Q: What does LDA give for a 5-layer stack of BN in Ab Bc Cb Ba Ab stacking (stacking sequence read from the bottom up, capital letters denote anions) (remark: not checked against measurements; the LDA lacks long-range dispersion)?
A: The interlayer binding energy per interface is 10.14 meV/Å².

Task: estimate the optB86b-vdW result for a stack of two antiparallel ZrSe₂ monolayers slipping from the AbC AcB to the AbC BaC stacking sequence (ε_biaxial = -4%, registry given bottom first, anions in caps) (remark: not checked against measurements; rough, as the gap is nearly or fully closed; sensitive to the choice of valence shells).
Answer: layer-layer binding energy 23.71 meV/Å², energy barrier for interlayer sliding 11.98 meV per unit cell, activation energy per unit area for layer sliding 1.060 meV/Å² and interlayer shear strength 254 MPa